Computed values

HSE06-D3(BJ)//r2SCAN+rVV10 gives bis(tert-butylimido)bis(dimethylamido)molybdenum adsorbed on a full inhibitor layer of (dimethylamino)trimethylsilane (bound by SiMe3(NMe2) + H* → SiC3H9* + C2H7N; 2.7 per nm²) on amorphous Al$_2$O$_3$ with 7.2 OH/nm² (1.11 nm² supercell) (remark: not checked against measurements; crowded by its periodic images; one patch of a glass that a learned potential made; the slab has a lower form) a molecular ΔE$_{ads}$ (negative for binding) of -1.00 eV.

DFT-PBEsol gives α-PbO2-type TiO2 with 1 In for Ti and 1 Cl for O in 8 formula units (lowest arrangement found, stress-free) (remark: the same calculation in r2SCAN+rVV10 missed its lab check; these methods wrongly put other TiO2 phases below rutile; the α-PbO2-type cell's phonons weren't tested) a relative phase energy E − E(rutile) of 25.8 meV per formula unit.